Simulation summary

With DFT-LDA, we obtain for BiPTl2 (I-42d, tetragonal) a lowest optical phonon at the zone centre (negative if imaginary) of 16.31 cm⁻¹.

With SevenNet-l3i5 (machine-learned potential), we obtain for AsNaO4Zn (I-4, tetragonal) a lowest optical phonon at the zone centre (negative if imaginary) of 114.0 cm⁻¹.

With GGA-PBEsol, we obtain for Cd6S3SeTe2 (C2, monoclinic) a lowest optical phonon at the zone centre (negative if imaginary) of 35.41 cm⁻¹.

Calculations on VCo3Ga4 intermetallic (P4/mmm, tetragonal) with MACE-MPA-0 (machine-learned potential) yield a lowest optical phonon at the zone centre (negative if imaginary) of 82.53 cm⁻¹.

With GGA-PBEsol, we obtain for MgTiAuZn intermetallic (F-43m, cubic) (with the lattice vectors of MgZrAuZn) a lowest optical phonon at the zone centre (negative if imaginary) of 80.01 cm⁻¹.

Calculations on the silver copper titanium selenide Ag2Cu2TiSe4 (I-42m, tetragonal) (with the lattice vectors of Ag2Cu2TiS4) with PBE0 yield a lowest optical phonon at the zone centre (negative if imaginary) of 26.06 cm⁻¹.

Calculations on Zr2MoAu intermetallic (Fm-3m, cubic) ((001) in-plane biaxial strain of +3%) with GGA-PBEsol yield a lowest optical phonon at the zone centre (negative if imaginary) of 113.6 cm⁻¹.

Calculations on PdNiAuIn intermetallic (Pmmm, orthorhombic) ((001) in-plane biaxial strain of -1%) with HSE03 yield a lowest optical phonon at the zone centre (negative if imaginary) of 89.69 cm⁻¹.